Calculated properties

GaAs (gallium arsenide), gallium vacancy (V(Ga)), charge 0, spin 3/2, about C3v symmetry, nucleus: As with 3 Ga at 2.45 to 2.46 Å, 3.85 Å from the atom with the most spin, mean of 3 alike
functional: DFT-HSE06
remark: the isotropic part lacks core polarization; in a test radical the isotropic part was over 25% off the all-electron value
principal ⁷⁵As hyperfine value (smallest in size): 91.2 MHz
principal ⁷⁵As hyperfine value (middle in size): 92.9 MHz
principal ⁷⁵As hyperfine value (largest in size): 225 MHz